DFT results

trigonal YCa₂Se₃ (P-3m1), on the lattice of Ca2YS3 by HISS => elastic constant C33 147.5 GPa, elastic constant C44 84.00 GPa, ν (Hill average) 0.273, speed of sound (longitudinal, polycrystalline) 5.870 km s⁻¹, polycrystalline shear wave velocity 3.282 km s⁻¹, Θ_D (elastic) 387.7 K